{"compound": "α-quartz SiO2", "space_group": "P3221", "system": "As on Si's site next to C on Si's site, charge 0, spin 1/2, about C1 symmetry, nucleus: O with 1 Si at 1.62 Å and 1 As at 1.73 Å, 1.73 Å from the atom with the most spin, the higher in isotropic coupling's size of 2 such", "method": "DFT-HSE06", "remark": "this charge is never the stable one", "p-projected spin magnetization within the atom's PAW sphere [electrons]": 0.037}
{"compound": "monoclinic HfO2", "space_group": "P21/c", "system": "C_O–Va_O pair, charge +1, spin 1/2, on the O site with 4 Hf at a mean 2.20 Å and the O site with 3 Hf at a mean 2.08 Å, about C1 symmetry, nucleus: O with 4 Hf at 2.14 to 2.26 Å, 2.59 Å from the atom with the most spin", "method": "DFT-HSE06", "remark": "this charge is never the stable one", "p-projected spin magnetization within the atom's PAW sphere [electrons]": 0.047}
{"compound": "beta-Si3N4", "system": "O_i defect, charge +1, spin 1/2, about C1 symmetry, nucleus: O with 1 N at 1.30 Å and 1 Si at 1.66 Å, part of the defect, 1.3 Å from the atom with the most spin", "method": "DFT-HSE06", "p-projected spin magnetization within the atom's PAW sphere [electrons]": 0.178}
{"compound": "anatase (TiO2)", "system": "Mg_Ti defect, charge -1, spin 1/2, about C2v symmetry, nucleus: O with 3 Ti at 1.93 to 1.99 Å, 2.71 Å from the atom with the most spin, mean of 4 alike", "method": "DFT-HSE06", "remark": "this charge is never the stable one", "p-projected spin magnetization within the atom's PAW sphere [electrons]": 0.032}
{"compound": "MgO", "space_group": "Fm-3m", "system": "interstitial H next to interstitial H, charge -1, spin 1/2, about D2h symmetry, nucleus: O with 6 Mg at 2.05 to 2.19 Å and 1 H at 2.21 Å, 2.21 Å from the atom with the most spin, mean of 4 alike", "method": "DFT-HSE06", "remark": "this charge is never the stable one", "p-projected spin magnetization within the atom's PAW sphere [electrons]": 0.035}
{"compound": "alpha-Al2O3", "space_group": "R-3c", "system": "C_Al–O_i pair, charge 0, spin 1/2, about C1 symmetry, nucleus: O with 4 Al at 1.82 to 2.08 Å, 2.23 Å from the atom with the most spin", "method": "DFT-HSE06", "remark": "this charge is never the stable one", "p-projected spin magnetization within the atom's PAW sphere [electrons]": 0.047}
{"compound": "wurtzite AlN", "system": "Al_i defect, charge 0, spin 1/2, about Cs symmetry, nucleus: N with 5 Al at 1.94 to 2.12 Å, 3.82 Å from the atom with the most spin, mean of 2 alike", "method": "DFT-HSE06", "p-projected spin magnetization within the atom's PAW sphere [electrons]": 0.010}
{"compound": "HfZrO4", "space_group": "Pc", "system": "N_O–Va_O pair, polar orthorhombic phase, Hf and Zr in alternate (001) planes, charge 0, spin 1/2, on the O site with 1 Hf and 2 Zr at a mean 2.11 Å and the O site with 2 Hf and 2 Zr at a mean 2.19 Å, about C1 symmetry, nucleus: O with 2 Zr at 2.14 to 2.16 Å and 2 Hf at 2.14 to 2.28 Å, 2.16 Å from the atom with the most spin", "method": "DFT-HSE06", "p-projected spin magnetization within the atom's PAW sphere [electrons]": 0.009}